DFT results

Q: What does SevenNet-0 (machine-learned potential) give for the (001) surface of scheelite-type PbWO4 (I41/a) (11.9 Å film)?
A: The specific surface energy is 0.2 J/m².

Task: estimate the SevenNet-l3i5 (machine-learned potential) result for ordered Ga0.5Al0.5Sb (11-20) (No. 160) (t_film = 6.6 Å).
Answer: specific surface energy 0.4 J/m²

Task: estimate the PET-OMat-S (machine-learned potential) result for the (10-10) surface of Hf2ZrTa3N6 (P-62m) (13.7 Å film).
Answer: specific surface energy 2.1 J/m²

Q: What does MEAM (force field) give for CrFe2 (No. 164)?
A: The atomic volume is 12 Å3/atom.

Q: What does PBE give for the (001) surface of rock-salt SnSb (Fm-3m) (9.3 Å film)?
A: The workfunction is 4.2 eV.

Q: What does PBEsol give for ordered Mg0.6Zn0.4O (001) (No. 71) (t_film = 22.5 Å)?
A: The ionisation energy is 4.3 eV.

Q: What does TPSS give for Si on the N site (SiN) in rock-salt indium(III) nitride (No. 225) (x_Si = 25%) (remark: doubtful: this method may have relaxed the cell to another structure than the given one)?
A: The density of states within about 0.4 eV of the Fermi energy is 0.397 states/eV per atom.

Task: estimate the LDA result for NbSSe (R3m).
Answer: density of states within about 0.2 eV of the Fermi energy 0.892 states/eV per atom and average Fermi velocity 2.313 10⁵ m/s

In the lab, GaP (F-43m) shows a formation enthalpy of -103.8 kJ/mol (from red phosphorus).
Q: What does WC give for hexagonal gallium(III) phosphide (remark: doubtful: it includes the strain energy of another functional's geometry)?
A: The E_form is -0.4 eV per atom.

Q: What does RPBE give for Sb on the Te site (SbTe) (site 1 of 2) in Cd5SSe2Te2 (No. 160) (x_Sb = 16.7%) (remark: doubtful: the moment doesn't fit the electron count, so bands are partly filled on this k-mesh)?
A: The total spin magnetic moment of the cell is 0.556 Bohr magnetons and the largest single-site spin moment (m_max) is 0.215 Bohr magnetons.

Task: estimate the r2SCAN+rVV10 result for the (11-20) surface of In3GaN3As (P3m1) (5.4 Å film) (remark: doubtful: it includes the strain energy of another functional's geometry).
Answer: specific surface energy 0.9 J/m²

In experiments on SnO (P4/nmm), the electron affinity is 3.8 eV (printed film about 4 nm thick, UPS).
Q: What does HSE06@PBE give for a sheet of SnO (Pmn21) (3 layers)?
A: The E_vac − E_CBM is 3.1 eV.

Q: What does r2SCAN+rVV10 give for B20 RuGe (001) (No. 198) (t_film = 9.7 Å)?
A: The workfunction is 4.7 eV.

Task: estimate the SevenNet-l3i5 (machine-learned potential) result for ordered PdGe0.5Si0.5 (No. 31).
Answer: lowest optical phonon frequency at Γ (imaginary shown as negative) 62.16 cm^-1

Task: estimate the PBE result for In on the Sn site (InSn) in SnSi2Ge3 (No. 156) (on 1 of 4 sublattice sites) (remark: doubtful).
Answer: substitution energy E_sub 0.1 eV

Task: estimate the PBEsol result for a neutral Pt vacancy (site 3 of 4) in Pt4GeSi3 (Pm) (32-atom cell).
Answer: density of states within about 0.4 eV of the Fermi energy 0.259 states/eV per atom

Task: estimate the r2SCAN result for wurtzite cadmium(II) oxide (11-20) (t_film = 3.6 Å).
Answer: average nearest-neighbor distance ⟨d_NN⟩ 2.214 Å, vertical distance between the film's topmost and bottommost nuclei 1.231 Å and shortest nearest-neighbor distance 2.214 Å

As measured, bulk CdTe (F-43m) has a band gap of 1.56 eV (bulk).
Task: estimate the HSE06 result for cubic cadmium(II) telluride (110) (t_film = 11.7 Å).
Answer: calculated minimum direct band gap 1.981 eV

Task: estimate the PBEsol result for a (001) slab of InNbO4 (indium orthoniobate) (No. 13) (t_film = 5.1 Å).
Answer: E_vac − E_CBM 4.4 eV

In the lab, ZnTe (zincblende, F-43m) shows an electron affinity of 3.53 eV (300 K).
Q: What does PBEsol give for hexagonal zinc telluride (10-10) (No. 186) (t_film = 3.7 Å)?
A: The E_vac − E_CBM is 3.2 eV.

Task: estimate the PBEsol result for Ba substituting for Na in NaNbSe2 (P63/mmc) (under +1.2% of biaxial strain in the (0001) plane, 25% Ba) (remark: doubtful: the moment doesn't fit the electron count, so bands are partly filled on this k-mesh).
Answer: total spin magnetic moment of the cell 0.625 Bohr magnetons and largest single-site spin moment (m_max) 0.239 Bohr magnetons

Q: What does PBE give for ordered In0.5Ga0.5Te (No. 166)?
A: The density of states within about 0.4 eV of the Fermi energy is 0.369 states/eV per atom.

Task: estimate the PBEsol result for TiNbRu2 (110) (No. 225) (t_film = 8.7 Å) (remark: doubtful).
Answer: density of states within about 0.2 eV of the Fermi energy 0.714 states/eV per atom

Task: estimate the WC result for CoNiSi4 (11-20) (No. 166) (t_film = 3.8 Å).
Answer: workfunction 4.6 eV

Task: estimate the MACE-MPA-0 (machine-learned potential) result for a neutral O vacancy (VO) in rock-salt zinc(II) oxide (O-rich limit, 32-atom supercell).
Answer: E_f 4.7 eV

Task: estimate the PBE result for the (010) surface of Ca2PtZn (Amm2) (4.2 Å film).
Answer: calculated band gap 0.0 eV

Q: What does vdW-DF-cx give for Cl on the S site (ClS) (site 3 of 3) in ordered HfS1.5Se0.5 (No. 156) (on 1 of 12 sublattice sites) (remark: doubtful: it includes the strain energy of another functional's geometry)?
A: The substitution energy E_sub is 0.0 eV.

Q: What does LDA give for full-Heusler MnNi2Sb (110) (t_film = 4.2 Å) (remark: doubtful: it includes the strain energy of another functional's geometry)?
A: The specific surface energy is 1.4 J/m².

Task: estimate the PBE result for a neutral In-on-As antisite in In3GaAs4 (P-43m) (32-atom cell, from the pure elements).
Answer: E_f 2.1 eV

Q: What does rev-vdW-DF2 give for a two-dimensional (2D) nanosheet of WSSe (No. 8) (1-layer) (remark: doubtful)?
A: The E_vac − E_CBM is 3.8 eV.

Q: What does PBE give for Mn on the Ti site (MnTi) in C54-titanium disilicide (on 1 of 12 sublattice sites)?
A: The unit cell dimension a is 4.770 Å, the b-axis lattice constant is 8.215 Å, the c is 8.534 Å, the average of the 10 shortest interatomic distances from the doping site is 2.628 Å and the relative change in volume per atom is -1.659 %.

Task: estimate the r2SCAN result for Ti4CN3 (11-20) (No. 166) (t_film = 6.0 Å).
Answer: specific surface energy 3.2 J/m²